Y2PSe [I4_1/amd] was studied in PBEsol, quasi-harmonic to first order, where its average α_L (PBEsol, 300–1000 K) equals 10.3 ppm/°C, its mean linear thermal expansivity at 300 K calculated with the PBEsol functional equals 9.7 ppm/°C and its PBEsol Grüneisen parameter γ at 300 K equals 1.47.

Within PBEsol, quasi-harmonic to first order, Fe4ZnB4 [P-4m2] is found to have an average α_L (PBEsol, 300–1000 K) of 10.3 ppm/°C, a mean linear thermal expansivity at 300 K calculated with the PBEsol functional of 8.8 ppm/°C, a PBEsol Grüneisen parameter γ at 300 K of 1.51 and a thermal pressure coefficient αK_T at 300 K (PBEsol) of 5.57 MPa/K.